[r2SCAN+rVV10] La2PS (P4/mmm), (100) surface, ending in half a plane of LaP over LaS: surface energy = 1.2 J/m2
[r2SCAN+rVV10] orthorhombic AgRb2Cl3 (Pnma), (100) surface, terminated by Rb over Cl: surface energy = 0.4 J/m2
[r2SCAN+rVV10] rhombohedral Pt2S3 (R-3m), (0001) surface, terminated by S over Pt, S and S: surface energy = 0.2 J/m2
[DFT-r2SCAN] tetragonal Mo2B (I4/mcm), (101) surface, terminated by Mo over B: surface energy = 3.2 J/m2
[DFT-r2SCAN] tetragonal Cu2SmGe2 (I4/mmm), (103) surface, terminated by Cu over Ge: surface energy = 1.1 J/m2
[r2SCAN+U] columbite-type V2NiO6, (110) surface, terminated by O over O and NiV: surface energy = 0.9 J/m2
[r2SCAN+U] triclinic Y2CoS2O14Te2 (P-1), (010) surface, terminated by O over O and OTe: surface energy = 0.4 J/m2
[DFT-r2SCAN] cubic In3Pu (Pm-3m), (110) surface, terminated by a half layer of In over PuIn: surface energy = 1.0 J/m2
[r2SCAN+rVV10] C5H5CoN5O3 (P-1), (010) surface, ending in N over H: surface energy = 0.2 J/m2
[DFT-r2SCAN] tetragonal RuSnFeO6 (P42nm), (110) surface, terminated by 3 O over Fe2Sn2Ru2O6: surface energy = 0.9 J/m2
[DFT-r2SCAN] tetragonal MnCaSi (P4/nmm), (001) surface, terminated by Ca over Si: surface energy = 0.5 J/m2
[DFT-r2SCAN] Na4OI2 (I4/mmm), (100) surface, ending in Na4OI2 over Na4OI2: surface energy = 0.3 J/m2
[DFT-r2SCAN] trigonal Ti3AgS6 (P-31c), (10-10) surface, terminated by AgTi2S4 over Ti2S4: surface energy = 0.6 J/m2
[DFT-r2SCAN] monoclinic V2CaO6 (C2/m), (111) surface, terminated by O over O and O: surface energy = 0.5 J/m2
[DFT-r2SCAN] Cs3(B12H12)Cl (R-3m), (11-20) surface, ending in half a plane of Cs over 2 H: surface energy = 0.2 J/m2
[DFT-r2SCAN] hexagonal AgGdGe (P-62m), (10-10) surface, terminated by a half layer of AgGdGe over Ag: surface energy = 1.4 J/m2
[DFT-r2SCAN] monoclinic SrBON (P21/c), (001) surface, terminated by O over O and Sr2B2N: surface energy = 0.9 J/m2
[DFT-r2SCAN] Ru4Si3 (Pnma), (017) surface, ending in Ru4Si3 over Ru4Si3: surface energy = 2.1 J/m2
[DFT-r2SCAN] orthorhombic In6Ni3La (Pmmn), (011) surface, terminated by La over In: surface energy = 1.0 J/m2
[DFT-r2SCAN] WNiP (P-62m), (10-10) surface, ending in W over P: surface energy = 2.1 J/m2
[DFT-r2SCAN] rhombohedral Co3Mn4 (R-3), (3-2-12) surface, terminated by Co3Mn4 over Co3Mn4: surface energy = 2.3 J/m2
[r2SCAN+U] trigonal MnCaTeO6 (P312), (11-21) surface, terminated by a half layer of O over a half layer of CaO2, a half layer of O and MnTe: surface energy = 1.4 J/m2
[r2SCAN+U] rhombohedral CeSc3B4O12 (R32), (01-12) surface, terminated by a half layer of O over ScB, a half layer of O and O: surface energy = 1.1 J/m2
[r2SCAN+rVV10] antiperovskite BiSr3N, (210) surface, terminated by a half layer of SrBi over Sr2N: surface energy = 1.0 J/m2
[DFT-r2SCAN] alpha-V5As3, (110) surface, terminated by a half layer of As over 2 V: surface energy = 1.1 J/m2
[r2SCAN+rVV10] BaS3 (P-421m), (001) surface, ending in 2 S over S: surface energy = 0.6 J/m2
[DFT-r2SCAN] orthorhombic TmSeO3Cl (Pnma), (101) surface, terminated by O (out of SeO) over Se (out of SeO) and Cl: surface energy = 0.6 J/m2
[DFT-r2SCAN] cubic PtFe3 (Fm-3m), (111) surface, terminated by a half layer of Fe over Fe and Pt: surface energy = 2.2 J/m2
[DFT-r2SCAN] orthorhombic ZnPd3Sr3 (Cmcm), (100) surface, terminated by ZnPd3Sr3 over ZnPd3Sr3: surface energy = 0.8 J/m2
[DFT-r2SCAN] rhombohedral Ga4Co (R-3m), (01-12) surface, terminated by 2 Ga over Co: surface energy = 1.2 J/m2
[r2SCAN+rVV10] trigonal ordered W0.5Mo0.5Se2 (P-3m1), (0001) surface, terminated by Se over Mo, Se, Se and W: surface energy = 0.2 J/m2
[DFT-r2SCAN] tetragonal Lu2Ba3O7 (I4/mmm), (101) surface, terminated by a half layer of Ba over O: surface energy = 0.8 J/m2